Calculated properties

1. FeGeSi30 [P1]: r²SCAN mean atomic volume 20.0 Å³/atom
2. TlCuHfS<sub>3</sub> [Cmcm]: r2SCAN+rVV10 mean atomic volume 20.9 Å³/atom